Relaxed structures from a DFT study of interstitial Mn in Al8SbAs7 (F-43m)

They can include metastable forms and reference structures, such as a clean host or a free molecule. Learned potentials proposed many of the starting structures, and made any amorphous part.

A periodic cell (Al32As28MnSb4, charge -1, net moment 2 μB), relaxed in DD-RSH-CAM with forces of up to 0.12 eV/Å left:
65
Lattice="0 11.485 0 -11.485 0 0 0 0 11.485" pbc="T T T"
Al -4.253 1.379 1.374
Al -7.241 4.24 1.415
Al -1.442 4.316 1.414
Al -10.102 7.228 1.374
Al -7.165 10.039 1.414
Al -9.967 1.514 1.49
Al -4.232 7.249 1.489
Al -1.48 10.002 1.481
As -5.658 2.846 2.804
As -0.022 2.87 2.829
As -8.636 5.823 2.804
As -8.612 11.459 2.829
As -2.85 0.009 2.86
As -2.85 5.757 2.855
As -11.472 8.631 2.86
As -5.725 8.631 2.855
Al -7.216 1.411 4.195
Al -10.071 4.265 4.195
Al -1.483 7.246 4.238
Al -4.236 9.998 4.238
Al -1.427 1.437 4.301
Mn -7.136 4.345 4.285
Al -4.23 4.325 4.321
Al -7.156 7.252 4.321
Al -10.044 10.054 4.301
As -11.477 0.004 5.723
Sb -5.714 0.008 5.738
As -8.616 2.866 5.744
As -2.842 2.874 5.734
Sb -11.474 5.767 5.738
As -8.608 8.639 5.734
As -2.849 8.633 5.726
As -5.66 5.821 5.8
Al -10.083 1.399 7.207
Al -4.227 1.506 7.232
Al -7.156 4.325 7.249
Al -1.484 4.261 7.224
Al -4.243 7.239 7.231
Al -9.976 7.254 7.231
Al -7.221 9.998 7.224
Al -1.425 10.056 7.174
As -8.586 0.016 8.598
As -2.853 0.006 8.603
As -11.466 2.895 8.597
As -5.718 2.875 8.613
As -8.606 5.764 8.613
As -2.844 5.756 8.613
As -11.476 8.628 8.603
As -5.726 8.637 8.612
Al -7.159 1.437 10.041
Al -1.476 1.501 9.976
Al -10.045 4.322 10.041
Al -4.236 4.26 9.984
Al -7.221 7.246 9.984
Al -1.424 7.187 10.046
Al -9.98 10.005 9.976
Al -4.294 10.057 10.046
As -8.615 2.867 11.439
Sb -11.462 0.02 11.478
As -2.856 2.881 11.464
As -0.001 5.748 11.464
Sb -5.718 5.764 11.474
As -8.6 8.625 11.464
As -2.854 8.627 11.468
As -5.733 11.48 11.464

A periodic cell (Al32As28MnSb4, charge +3, net moment 2 μB), relaxed in DD-RSH-CAM:
65
Lattice="0 11.485 0 -11.485 0 0 0 0 11.485" pbc="T T T"
Sb -0.023 0.036 0.014
Sb -5.749 5.762 0.014
As -8.621 8.65 0.016
Al -1.449 4.337 1.304
Al -4.341 1.444 1.424
Al -9.912 1.476 1.424
Al -10.064 7.206 1.42
Al -4.31 7.359 1.424
Al -7.18 10.091 1.424
Al -7.257 4.278 1.494
Al -1.508 10.013 1.494
As 0.001 2.858 2.833
As -2.928 5.786 2.833
As -8.616 0.014 2.885
As -2.904 0.017 2.851
As -5.769 2.882 2.851
As -8.619 5.798 2.858
As -11.472 8.652 2.858
As -5.772 8.655 2.885
Al -7.255 1.523 4.238
Al -9.922 4.279 4.236
Al -1.507 7.348 4.235
Al -4.262 10.015 4.237
Al -1.457 1.346 4.307
Al -4.439 4.328 4.307
Mn -1.449 4.335 4.269
Al -7.187 7.203 4.311
Al -10.068 10.084 4.312
Sb -5.751 0.034 5.742
As -8.603 8.668 5.72
As -0.001 0.015 5.751
As -8.623 2.888 5.767
As -2.923 2.863 5.759
Sb -11.428 5.842 5.822
As -5.77 5.785 5.751
As -2.898 8.647 5.767
Al -10.067 1.446 7.177
Al -7.188 4.344 7.164
Al -4.34 7.204 7.177
Al -7.24 10.03 7.243
Al -1.442 10.082 7.165
Al -4.314 1.472 7.305
Al -1.506 4.279 7.302
Al -9.903 7.367 7.309
As -8.621 0.043 8.614
As -2.872 0.006 8.621
As -11.474 2.894 8.614
As -5.78 2.914 8.621
As -8.612 5.758 8.624
As -2.891 5.796 8.614
As -5.743 8.65 8.614
As -0.027 8.658 8.624
Al -1.508 1.525 9.956
Al -10.07 4.344 10.048
Al -4.261 4.278 9.956
Al -1.442 7.201 10.048
Al -7.243 7.278 9.974
Al -9.993 10.028 9.974
Al -7.185 1.452 10.056
Al -4.333 10.085 10.056
As -5.757 0.029 11.48
As -8.61 2.926 11.457
As -2.908 2.877 11.475
As -11.482 5.79 11.466
As -2.859 8.661 11.457

A periodic cell (Al32As28MnSb4, charge +5), relaxed in DD-RSH-CAM with forces of up to 0.15 eV/Å left:
65
Lattice="0 11.485 0 -11.485 0 0 0 0 11.485" pbc="T T T"
As -2.945 2.875 0.01
Sb -5.728 5.727 0.043
As -8.594 8.59 0.054
Al -4.443 1.435 1.447
Al -1.469 4.449 1.422
Al -10.086 7.174 1.437
Al -7.175 10.076 1.445
Al -9.876 1.544 1.522
Mn -1.435 1.489 1.474
Al -7.252 4.25 1.501
Al -4.26 7.308 1.498
Al -1.5 9.95 1.493
As -8.605 5.776 2.846
As -2.906 0.009 2.891
As -5.759 2.892 2.904
As -0.1 2.86 2.901
As -2.929 5.738 2.899
As -11.473 8.624 2.88
As -5.77 8.614 2.881
As -8.624 11.461 2.907
Al -7.244 1.512 4.245
Al -1.53 7.292 4.204
Al -9.862 4.32 4.294
Al -4.359 4.329 4.349
Al -7.178 7.175 4.331
Al -4.292 9.94 4.286
Al -10.074 10.049 4.337
Al -1.476 1.429 4.476
Sb -0.056 5.697 5.741
As -8.62 8.615 5.73
As -8.616 2.839 5.781
As -2.921 2.894 5.77
As -5.763 5.758 5.762
As -2.86 8.6 5.792
As -11.483 11.47 5.769
Sb -5.728 11.476 5.763
Al -10.08 1.42 7.19
Al -7.173 4.324 7.171
Al -4.336 7.17 7.183
Al -9.986 7.261 7.219
Al -7.238 9.974 7.229
Al -1.443 10.078 7.185
Al -4.274 1.522 7.258
Al -1.529 4.235 7.27
As -8.588 0.025 8.596
As -11.468 2.881 8.621
As -5.777 2.864 8.621
As -8.62 5.721 8.621
As -2.857 5.778 8.609
As -5.73 8.62 8.621
As -0.032 8.61 8.63
As -2.902 11.466 8.624
Al -1.514 1.519 9.914
Al -4.306 4.32 9.895
Al -9.855 9.909 9.888
Al -7.245 7.271 9.96
Al -7.18 1.43 10.064
Al -10.075 4.332 10.06
Al -1.449 7.178 10.078
Al -4.336 10.058 10.068
Sb -11.431 11.441 11.437
As -8.613 2.896 11.459
As -0.001 5.76 11.476
As -2.882 8.629 11.471
As -5.77 11.477 11.482

A periodic cell (Al32As28MnSb4, charge +3, net moment 4 μB), relaxed in DD-RSH-CAM with forces of up to 0.14 eV/Å left:
65
Lattice="0 11.485 0 -11.485 0 0 0 0 11.485" pbc="T T T"
As -5.729 0.008 0.023
As -2.864 2.878 0.021
As -11.473 5.753 0.023
As -8.603 8.618 0.021
Al -4.288 1.437 1.432
Al -7.335 4.146 1.384
Al -1.423 4.314 1.425
Al -10.044 7.193 1.432
Al -4.104 7.377 1.371
Al -7.168 10.059 1.425
Al -9.98 1.502 1.531
Al -1.459 10.023 1.532
Mn -5.712 5.769 2.839
As -2.869 0.016 2.881
As -5.724 2.907 2.882
As -0.009 2.885 2.88
As -2.889 5.742 2.885
As -8.574 5.757 2.883
As -11.465 8.613 2.881
As -5.739 8.592 2.885
As -8.597 11.472 2.88
Al -1.397 1.404 4.313
Al -7.243 1.527 4.273
Al -9.955 4.239 4.273
Al -1.49 7.278 4.272
Al -4.203 9.991 4.272
Al -10.078 10.084 4.314
Al -4.191 4.197 4.474
Al -7.284 7.291 4.474
Sb -0.001 5.742 5.718
Sb -5.739 11.48 5.718
As -11.475 0.007 5.76
As -2.785 2.799 5.82
As -8.616 2.866 5.773
As -5.733 5.748 5.752
As -2.854 8.627 5.773
As -8.682 8.697 5.82
Al -10.053 1.428 7.194
Al -7.181 4.3 7.189
Al -4.284 7.197 7.19
Al -1.412 10.069 7.189
Al -4.25 1.485 7.274
Al -1.454 4.271 7.273
Al -9.996 7.231 7.274
Al -7.21 10.028 7.273
As -8.604 0.017 8.623
As -11.464 2.877 8.623
As -5.744 2.88 8.623
As -8.602 5.737 8.623
As -2.863 5.757 8.618
As -5.724 8.619 8.619
As 0 8.625 8.627
As -2.856 11.482 8.627
Al -7.147 1.407 10.047
Al -1.483 1.53 10.003
Al -4.205 4.236 9.989
Al -10.075 4.334 10.047
Al -1.393 7.159 10.044
Al -7.246 7.276 9.989
Al -9.951 9.999 10.003
Al -4.322 10.088 10.043
As -8.674 2.808 11.411
As -2.771 8.71 11.4
Sb -5.731 5.751 11.452
Sb 0.001 11.482 11.475

A periodic cell (Al32As28MnSb4, charge +5, net moment 4 μB), relaxed in DD-RSH-CAM:
65
Lattice="0 11.485 0 -11.485 0 0 0 0 11.485" pbc="T T T"
Sb -5.771 5.727 0.017
As -8.624 8.607 0.024
Al -4.462 1.445 1.441
Mn -1.452 1.463 1.431
Al -1.449 4.456 1.431
Al -10.085 7.186 1.428
Al -7.198 10.085 1.419
Al -9.926 1.538 1.499
Al -7.279 4.252 1.509
Al -4.241 7.313 1.502
Al -1.516 9.939 1.495
As -8.621 5.79 2.849
As -2.942 0.001 2.918
As -5.771 2.91 2.894
As -0.016 2.935 2.934
As -2.926 5.751 2.899
As -11.477 8.632 2.875
As -5.81 8.615 2.857
As -8.643 11.464 2.886
Al -7.273 1.54 4.225
Al -1.517 7.309 4.227
Al -9.898 4.325 4.284
Al -4.364 4.341 4.343
Al -7.195 7.176 4.327
Al -4.301 9.925 4.279
Al -10.08 10.066 4.334
Al -1.461 1.446 4.441
Sb -5.77 0.014 5.744
As -2.916 2.91 5.748
Sb -0.046 5.731 5.742
As -8.628 8.626 5.722
As -0.009 0.001 5.761
As -8.63 2.865 5.778
As -5.774 5.765 5.753
As -2.885 8.616 5.781
Al -10.085 1.435 7.178
Al -7.18 4.33 7.164
Al -4.347 7.177 7.174
Al -9.977 7.284 7.232
Al -7.253 9.991 7.233
Al -1.441 10.082 7.172
Al -4.241 1.537 7.254
Al -1.524 4.252 7.259
As -8.607 0.038 8.585
As -11.476 2.897 8.609
As -5.795 2.864 8.611
As -8.632 5.724 8.613
As -2.869 5.79 8.597
As -5.745 8.627 8.604
As -0.049 8.602 8.595
As -2.906 11.462 8.619
Al -1.516 1.536 9.905
Al -4.294 4.323 9.884
Al -9.879 9.904 9.855
Al -7.247 7.289 9.964
Al -7.198 1.435 10.066
Al -10.081 4.337 10.062
Al -1.449 7.185 10.064
Al -4.356 10.066 10.058
Sb -11.414 11.382 11.39
As -5.782 0.001 11.471
As -8.631 2.897 11.455
As -2.952 2.932 11.481
As -0.006 5.778 11.469
As -2.9 8.631 11.452

A periodic cell (Al32As28MnSb4, charge +2, net moment 5 μB), relaxed in HSE06 with forces of up to 0.12 eV/Å left:
65
Lattice="0 11.485 0 -11.485 0 0 0 0 11.485" pbc="T T T"
Al -1.429 4.3 1.296
Al -9.906 1.443 1.428
Al -4.314 1.415 1.407
Al -10.034 7.179 1.409
Al -4.285 7.307 1.428
Al -7.163 10.05 1.415
Al -7.229 4.25 1.478
Al -1.479 9.985 1.478
As -11.471 2.837 2.826
As -5.749 2.846 2.838
As -2.892 5.742 2.826
As -8.598 5.76 2.845
As -11.454 8.616 2.845
As -2.883 11.465 2.838
As -5.747 8.618 2.872
As -8.596 11.467 2.872
Al -7.232 1.487 4.242
Al -9.914 4.256 4.239
Al -1.473 7.3 4.239
Al -4.242 9.981 4.242
Al -1.434 1.311 4.291
Al -4.417 4.295 4.291
Mn -1.43 4.298 4.29
Al -7.166 7.169 4.3
Al -10.045 10.048 4.3
Sb -5.727 0.002 5.72
As -2.903 2.826 5.742
As -8.604 2.86 5.745
As -5.746 5.75 5.742
As -8.581 8.633 5.714
As -2.869 8.61 5.745
As -11.464 11.467 5.742
Sb -11.395 5.819 5.804
Al -10.039 1.42 7.168
Al -7.171 4.31 7.161
Al -4.308 7.175 7.168
Al -7.211 10.003 7.235
Al -1.419 10.043 7.161
Al -4.297 1.431 7.302
Al -1.477 4.251 7.282
Al -9.881 7.333 7.315
As -8.602 0.006 8.602
As -11.461 2.859 8.6
As -5.752 2.884 8.609
As -8.584 5.734 8.619
As -2.87 5.753 8.6
As -11.48 8.629 8.618
As -5.723 8.612 8.602
As -2.845 11.462 8.61
Al -7.166 1.421 10.042
Al -1.479 1.486 9.974
Al -4.243 4.25 9.974
Al -10.046 4.31 10.032
Al -7.208 7.241 9.995
Al -1.419 7.168 10.031
Al -9.973 10.006 9.995
Al -4.307 10.048 10.042
Sb -11.481 0.006 11.481
As -2.883 2.846 11.454
As -8.594 2.889 11.451
Sb -5.723 5.733 11.481
As -11.457 5.757 11.453
As -8.598 8.615 11.477
As -2.84 8.62 11.452
As -5.736 11.477 11.467

A periodic cell (Al32As28MnSb4, net moment 3 μB), relaxed in DD-RSH-CAM with forces of up to 0.12 eV/Å left:
65
Lattice="0 11.485 0 -11.485 0 0 0 0 11.485" pbc="T T T"
Al -4.447 1.484 1.393
Mn -1.472 1.553 1.448
Al -1.443 4.373 1.419
Al -10.072 7.198 1.422
Al -7.189 10.053 1.419
Al -9.938 1.535 1.488
Al -7.256 4.269 1.477
Al -4.246 7.26 1.476
Al -1.497 9.955 1.475
As -8.609 5.79 2.846
As -5.754 8.627 2.841
As -2.911 0.022 2.887
As -5.77 2.913 2.868
As -11.42 2.952 2.935
As -2.88 5.763 2.855
As -11.474 8.636 2.86
As -8.618 11.483 2.853
Al -7.257 1.511 4.225
Al -1.5 7.259 4.222
Al -9.911 4.317 4.306
Al -4.311 4.321 4.288
Al -7.174 7.197 4.3
Al -4.296 9.952 4.272
Al -10.05 10.056 4.3
Al -1.417 1.482 4.423
Sb -5.746 0.037 5.722
As -2.891 2.912 5.746
As -5.742 5.758 5.718
Sb -0.012 5.77 5.731
As -8.611 8.631 5.72
As -2.864 8.626 5.73
As -11.475 11.484 5.745
As -8.599 2.88 5.75
Al -10.062 1.453 7.159
Al -4.25 1.51 7.233
Al -7.18 4.322 7.156
Al -1.501 4.269 7.232
Al -4.323 7.196 7.151
Al -9.989 7.252 7.221
Al -7.234 10.005 7.211
Al -1.443 10.054 7.165
As -8.605 0.04 8.581
As -11.47 2.9 8.588
As -5.774 2.88 8.575
As -8.619 5.748 8.596
As -2.869 5.79 8.586
As -5.743 8.63 8.588
As -0.018 8.619 8.591
As -2.877 11.483 8.594
Al -1.512 1.534 9.913
Al -4.331 4.317 9.887
Al -9.919 9.931 9.895
Al -7.181 1.453 10.038
Al -10.066 4.324 10.043
Al -1.446 7.199 10.049
Al -7.245 7.252 9.965
Al -4.325 10.056 10.027
As -8.611 2.9 11.446
As -2.959 2.951 11.395
Sb -11.421 11.45 11.397
Sb -5.756 5.77 11.473
As -0.007 5.769 11.468
As -8.615 8.619 11.479
As -2.884 8.637 11.451
As -5.769 11.483 11.453

A periodic cell (Al32As28MnSb4, charge +2, net moment 5 μB), relaxed in DD-RSH-CAM with forces of up to 0.17 eV/Å left:
65
Lattice="0 11.485 0 -11.485 0 0 0 0 11.485" pbc="T T T"
Al -1.428 4.301 1.288
Al -9.902 1.44 1.425
Al -4.314 1.414 1.407
Al -10.034 7.179 1.409
Al -4.288 7.312 1.425
Al -7.164 10.05 1.415
Al -7.23 4.249 1.478
Al -1.479 9.984 1.478
As -11.461 2.829 2.817
As -5.751 2.844 2.836
As -8.595 5.762 2.843
As -2.899 5.753 2.817
As -11.452 8.618 2.843
As -2.885 11.463 2.836
As -5.749 8.619 2.871
As -8.594 11.465 2.871
Al -7.234 1.487 4.241
Al -9.906 4.258 4.241
Al -1.471 7.307 4.241
Al -4.242 9.979 4.241
Al -1.434 1.304 4.291
Al -4.425 4.295 4.291
Mn -1.431 4.297 4.291
Al -7.166 7.17 4.301
Al -10.044 10.048 4.3
Sb -5.729 0 5.719
As -8.602 2.859 5.747
As -5.748 5.752 5.744
As -8.579 8.635 5.713
As -2.87 8.611 5.746
As -11.463 11.465 5.744
As -2.914 2.815 5.753
Sb -11.385 5.828 5.81
Al -10.039 1.42 7.168
Al -7.172 4.31 7.162
Al -4.308 7.175 7.168
Al -7.212 10.002 7.236
Al -1.419 10.041 7.162
Al -4.303 1.426 7.309
Al -1.476 4.252 7.287
Al -9.875 7.338 7.32
As -8.602 0.007 8.602
As -11.459 2.858 8.602
As -5.755 2.884 8.611
As -8.583 5.734 8.62
As -2.87 5.754 8.602
As -11.479 8.631 8.62
As -5.722 8.612 8.602
As -2.844 11.459 8.611
Al -7.166 1.421 10.042
Al -1.48 1.486 9.973
Al -4.243 4.249 9.972
Al -10.045 4.31 10.031
Al -7.208 7.241 9.995
Al -1.419 7.17 10.031
Al -9.973 10.006 9.995
Al -4.308 10.047 10.042
As -8.593 2.889 11.449
As -2.84 8.621 11.449
Sb -11.481 0.005 11.479
As -2.884 2.845 11.452
Sb -5.724 5.733 11.48
As -11.456 5.759 11.45
As -8.598 8.615 11.477
As -5.736 11.477 11.467
